Computed values

r2SCAN+rVV10 predicts that tetragonal Tl2MnGeSe4 (I-42m, tetragonal) has a VB1–VB2 splitting in the spin channel of the VBM of 0.11 eV.
r2SCAN+U predicts that NaLiTi2O4 (P1) has a VB1–VB2 splitting in the spin channel of the VBM of 0.27 eV.
r2SCAN+U gives trigonal MnPtTiO6 (P-31c, trigonal) a VB1–VB2 splitting in the spin channel of the VBM of 0.00 eV.
r2SCAN+rVV10 predicts that Ni(IO3)2·4H2O (P21/c) has a VB1–VB2 splitting in the spin channel of the VBM of 0.00 eV and an E_VBM − E_VBM(opposite spin) of 0.14 eV.
r2SCAN+rVV10 gives Rb4GeTcS6 (P1) a VB1–VB2 splitting in the spin channel of the VBM of 0.22 eV.
r2SCAN+U+rVV10 predicts that monoclinic KLiCoCl4 (P2_1/m, monoclinic) has a VB1–VB2 splitting in the spin channel of the VBM of 0.10 eV.
r²SCAN gives hexagonal CsMnH3 (P6_3/mmc, hexagonal) a VB1–VB2 splitting in the spin channel of the VBM of 0.00 eV.
r2SCAN+U predicts that orthorhombic Fe2Mo3O12 (Pbcn, orthorhombic) has a VB1–VB2 splitting in the spin channel of the VBM of 0.00 eV.